Calculations on the band of the symmetric N-H stretch of weakly hydrogen-bonded NH2 bonded to Hf and Si (the lower in wavenumber of 2 such; one mode per cell) at the reacting site after the step N-HfCl2(NH2)* + NH3 → N-HfCl(NH2)2* + HCl (earlier: HfCl4 binds at N-H and loses Cl as HCl, then NH3 replaces the grafted group's Cl with NH2, releasing HCl) on NH2/NH-terminated β-Si3N4(0001) (6.0 NH2 nm⁻², 6.0 NH nm⁻²) (1.5 nm² supercell) with r2SCAN+rVV10 (remark: such values missed their lab check in r2SCAN+rVV10; the product may have lower forms; rough for a hydrogen-bonded group) yield a fundamental frequency in the Morse oscillator model of 3220 cm^-1.